Simulation summary

* BeICl [Cmmm, No. 65], temperature: 300, bands: hse06, carriers: holes, doping: 19: strained cells' levels (r²SCAN, without spin-orbit coupling) holes' deformation potential 1.5 eV
* Pt2BaSb2 [P4/nmm, No. 129]: r²SCAN+rVV10 magnetic moment 0.00 μB per atom
* Tc2CsAs2 [I4/mmm, No. 139]: r2SCAN meta-GGA (remark: the magnetic order is undecided) magnetic moment 0.23 μB per atom
* LiBeSi2P [P3m1]: r2SCAN meta-GGA density 2.25 g/cm³, energy above competing phases 122 meV/atom, cohesive energy 3.90 eV/atom
* GdLiCl4 [I41/a, No. 88]: r2SCAN meta-GGA (remark: the magnetic order is undecided) largest atomic moment 6.97 μB, magnetisation 0.59 T, lead of parallel spins over the best other order 0.0 meV per magnetic atom
* Pt2PdTa [Pmmn, No. 59]: DFT (PBEsol) mean linear thermal expansion at 300 K in the full quasi-harmonic approximation by PBEsol 8.1 10⁻⁶/K, share of the other modes' expansion at 300 K that stiffening modes cancel, by PBEsol 0.0 %, mismatch with 8 × 10⁻⁶/K of the mean linear thermal expansion from 300 to 1000 K by PBEsol 0.0 10⁻⁶/K
* DySCl [Pmmn]: r²SCAN+D4 formation energy -2.55 eV per atom
* Co4LaB4 [P42/n, No. 86]: r2SCAN meta-GGA mean linear thermal expansion at 300 K in the full quasi-harmonic approximation by r2SCAN 7.5 10⁻⁶/K, share of the positive part of the expansion at 300 K that modes with a negative Grüneisen parameter cancel, by r2SCAN 0.0 %